First-principles data

Within r2SCAN, Co at the Cu(001)/TiN(001) coincidence interface (ground-state solute site, one solute per 0.83 nm² of interface, lattice-matched at 13:9 surface cells with a 33.7° twist, TiN strained by 1.5% and 1.5%) (remark: an idealized interface, with no sites tried inside the TiN) is found to have a distance between the cobalt solute and its closest nitrogen neighbor of 1.94 Å, a distance between the cobalt solute and its closest copper neighbor of 2.42 Å, a Bader partial charge of the Co impurity atom of 0.20 e, a Hirshfeld spin moment of the Co solute of 1.68 μB and a V_Vor(Co solute) of 12.6 Å^3.